First-principles data

With HSE06, we obtain for the (010) surface of Au2ZnAl2 [Pmmn] (10.8 Å film) (remark: doubtful: it includes the strain energy of another functional's geometry) an E_surf of 1.03 J/m2.